Formula  Case  Theory  Remark  Mean cation q<sub>Bader</sub> (cation layer 1 from the +P face) [e]  Mean cation q<sub>Bader</sub> (cation layer 2 from the +P face) [e]  Mean cation q<sub>Bader</sub> (cation layer 3 from the +P face) [e]  Mean cation q<sub>Bader</sub> (cation layer 4 from the +P face) [e]  Mean cation q<sub>Bader</sub> (cation layer 5 from the +P face) [e]  Mean cation q<sub>Bader</sub> (cation layer 6 from the +P face) [e]
freestanding HfO<sub>2</sub> membrane with (101) faces and 8 cation layers, derived from the polar oIII polymorph (Pca2_1)  polar c axis, -1.5% in-plane biaxial strain, unpassivated, face labels refer to the polarization before relaxation  r²SCAN+rVV10  not checked against measurements; the film left that phase as it relaxed, and what it became depends on the search  2.59  2.64  2.66  2.66  2.66  2.66